{"formula": "K4Ni3F10", "sg": "I4/mmm", "xc": "r²SCAN+U shifted to the HSE06 gap", "refractive index in the long-wavelength limit": 1.49, "high-frequency relative permittivity": 2.23, "real part of the complex refractive index at 589 nm": 1.50, "Δn (long-wavelength limit)": 0.001, "birefringence at a wavelength of 589 nm": 0.002, "Abbe value": 72}
{"formula": "orthorhombic In3Ni2Y", "sg": "No. 63", "xc": "r2SCAN", "bandwidth of hyperbolic dispersion [eV]": 0.00, "average interband ε₂ between 800 and 2500 nm": 38}
{"formula": "trigonal PuLaBaO6", "sg": "No. 163", "xc": "r²SCAN+U", "Pu 6d electron count per atom (filled states)": 1.6, "occupied Pu 6d band center relative to the valence band maximum [eV]": -2.91, "Pu 5f electron count per atom (filled states)": 4.7, "occupied Pu 5f band center relative to the valence band maximum [eV]": -1.68, "O 2p electron count per atom (filled states)": 4.6, "occupied O 2p band center relative to the valence band maximum [eV]": -1.75}
{"formula": "triclinic C10H8Cl4CuN2", "sg": "No. 2", "xc": "r²SCAN+rVV10", "N 2p electron count per atom (filled states)": 3.6, "occupied N 2p band center relative to the valence band maximum [eV]": -5.51, "H 1s electron count per atom (filled states)": 0.7, "occupied H 1s band center relative to the valence band maximum [eV]": -6.31, "Cu 3d electron count per atom (filled states)": 9.3, "occupied Cu 3d band center relative to the valence band maximum [eV]": -2.15}
{"formula": "K5NaO2Se", "sg": "P4/mmm", "xc": "r²SCAN+rVV10", "hole effective mass in the ab plane [m₀]": 3.1}
{"formula": "triclinic SrVP2O8", "sg": "No. 2", "xc": "r²SCAN+U", "V 3d electron count per atom (filled states)": 2.9, "occupied V 3d band center relative to the valence band maximum [eV]": -3.33, "P 3p electron count per atom (filled states)": 1.0, "occupied P 3p band center relative to the valence band maximum [eV]": -5.49, "O 2p electron count per atom (filled states)": 5.0, "occupied O 2p band center relative to the valence band maximum [eV]": -3.36}
{"formula": "orthorhombic RuBa2O3", "sg": "No. 71", "xc": "r2SCAN", "highest spin moment in any atom-centred sphere [μB]": 1.01}
{"formula": "NaCu2UCl8", "sg": "P-1", "xc": "r²SCAN+U", "average electron effective mass [m₀]": 20.00}
{"formula": "triclinic C5H11NO5S", "sg": "No. 2", "xc": "r²SCAN+rVV10", "average QTAIM charge of C [e]": 0.45, "average QTAIM charge of H [e]": 0.15, "average QTAIM charge of O [e]": -1.26, "average QTAIM charge of N [e]": -1.42, "average QTAIM charge of S [e]": 3.85}
{"formula": "tetragonal Ag5La4Ca", "sg": "No. 123", "xc": "r2SCAN", "PDOS(E_F) of calcium 3d orbitals per eV per atom of Ca": 0.48, "PDOS(E_F) of lanthanum 5d orbitals per eV per atom of La": 1.12, "PDOS(E_F) of lanthanum 4f orbitals per eV per atom of La": 0.12, "PDOS(E_F) of silver 4d orbitals per eV per atom of Ag": 0.064}
{"formula": "monoclinic Cr2Na3P3S12", "sg": "No. 14", "xc": "r2SCAN", "n-type DOS effective mass [m₀]": 7.3, "effective density of states at the conduction band edge at 300 K [cm^-3]": 4.9e+20, "energy difference from the first conduction band to the next with the same spin [eV]": 0.00, "hole effective mass m_p* [m₀]": 23, "m_dh* [m₀]": 9.3, "effective density of states in the valence band at 300 K [cm^-3]": 7.1e+20}
{"formula": "orthorhombic Zn5Ag7Sr", "sg": "No. 44", "xc": "r2SCAN", "mean Bader atomic volume of strontium [Å³]": 18.1, "mean Bader atomic volume of silver [Å³]": 19.4, "mean Bader atomic volume of zinc [Å³]": 14.8}
{"formula": "Fe2WO6", "sg": "Pbcn", "xc": "r²SCAN+U shifted to the HSE06 gap", "refractive index for 589 nm light polarised parallel to the a-axis": 2.63, "n_b(589 nm)": 2.51, "index of refraction along c at a wavelength of 589 nm": 2.58}
{"formula": "tetragonal Co3HfSc2", "sg": "No. 123", "xc": "r2SCAN", "shear modulus [GPa]": 74.2, "modulus of elasticity in tension [GPa]": 184, "lateral contraction ratio ν": 0.24, "crystallographic density D_x [g/cm3]": 7.88, "bulk modulus (K) [GPa]": 118, "universal anisotropy index A^U": 0.03}
{"formula": "monoclinic AuLa2Ge3", "sg": "No. 12", "xc": "r2SCAN", "optical absorption per unit volume of a small spherical particle in water between 400 and 700 nm [μm²/μm³]": 12, "optical absorption per unit volume of a small spherical particle in water between 700 and 1350 nm [μm²/μm³]": 5.1}
{"formula": "Ba3CaGe2O8", "sg": "P-3m1", "xc": "r²SCAN shifted to the HSE06 gap", "direct absorption onset at α = 1 μm⁻¹ [eV]": 6.09, "calculated absorption threshold measured from the band-gap energy [eV]": 0.10, "direct absorption onset at α = 10 μm⁻¹ [eV]": 6.77, "absorption coefficient at 589 nm from direct transitions [per μm]": 0.00, "ideal solar cell efficiency for a 0.5 μm thick absorber with direct absorption only [%]": 0.0}